Computed values

r²SCAN-D4/SMD//B3LYP-D4 with no outer waters run on the aqueous equilibrium [Cd(C2O4)(H2O)4] + C2O4²⁻ ⇌ [Cd(C2O4)2(H2O)2]²⁻ + 2 H2O, ligand, in any protonation state: oxalate (remark: the same calculation in ωB97M-V/SMD missed its lab check; the method's mean absolute error on like measurements is 10.1 log units) finished: log10 of the binding constant at 25 °C = 9.3
ωB97M-V/SMD//B3LYP-D4 with no outer waters run on binding of C3H2O4²⁻ to [Mn(C3H2O4)(H2O)4] in water to give [Mn(C3H2O4)2(H2O)2]²⁻ and 2 H2O, ligand, in any protonation state: malonate (remark: this method missed its lab check; the method's mean absolute error on like measurements is 9.3 log units) finished: log10 of the binding constant at 25 °C = 9.2, standard Gibbs energy of reaction at 25 °C = -52.5 kJ/mol
ωB97M-V/SMD//B3LYP-D4 with 12 explicit outer waters run on aqueous equilibrium [Ag(C2O4)(H2O)2]⁻ + C2O4²⁻ ⇌ [Ag(C2O4)2(H2O)]³⁻ + H2O, ligand, in any protonation state: oxalate (remark: this method missed its lab check; the method's mean absolute error on like measurements is 2.5 log units) finished: log10 of the binding constant at 25 °C = -1.7, standard Gibbs energy of reaction at 25 °C = 9.9 kJ/mol
LC-ωPBE-D3(BJ)/SMD//B3LYP-D4 with no outer waters run on reaction [Ag(CH2N5)(H2O)] + CH2N5⁻ ⇌ [Ag(CH2N5)2]⁻ + H2O in aqueous solution, ligand, in any protonation state: 5-aminotetrazolate (remark: the same calculation in ωB97M-V/SMD missed its lab check; the method's mean absolute error on like measurements is 10.4 log units) finished: log10 of the binding constant at 25 °C = 7.8
ωB97M-V/SMD//B3LYP-D4 with no outer waters run on Br⁻ coordination to the [ZnBr(H2O)5]⁺ cation in water, giving neutral [ZnBr2(H2O)2] with loss of 3 H2O (remark: this method missed its lab check; the method's mean absolute error on like measurements is 9.3 log units) finished: log10 of the binding constant at 25 °C = 9.1, standard Gibbs energy of reaction at 25 °C = -52.1 kJ/mol
r²SCAN-D4/SMD//B3LYP-D4 with 12 explicit outer waters run on solution-phase equilibrium C6H18N4 + [Co(H2O)6]²⁺ ⇌ [Co(C6H18N4)(H2O)2]²⁺ + 4 H2O (solvent: water), ligand, in any protonation state: triethylenetetramine (remark: the same calculation in ωB97M-V/SMD missed its lab check; the method's mean absolute error on like measurements is 2.9 log units) finished: log10 of the binding constant at 25 °C = 18.4
ωB97M-V/SMD//B3LYP-D4 with 12 explicit outer waters plus a DLPNO-CCSD(T) correction found without them run on ligand substitution reaction [Rh(H2O)6]³⁺ + C3H4N2 → [Rh(C3H4N2)(H2O)5]³⁺ + H2O in water, ligand, in any protonation state: pyrazole (remark: the same calculation in ωB97M-V/SMD missed its lab check; the method's mean absolute error on like measurements is 2.3 log units) finished: log10 of the binding constant at 25 °C = 12.1
ωB97M-V/SMD//B3LYP-D4 with no outer waters run on [Sr(H2O)9]²⁺ + C4H4O6²⁻ = [Sr(C4H4O6)(H2O)6] + 3 H2O (aqueous), ligand, in any protonation state: L-tartrate (remark: this method missed its lab check; the method's mean absolute error on like measurements is 9.3 log units) finished: log10 of the binding constant at 25 °C = 5.2, standard Gibbs energy of reaction at 25 °C = -29.9 kJ/mol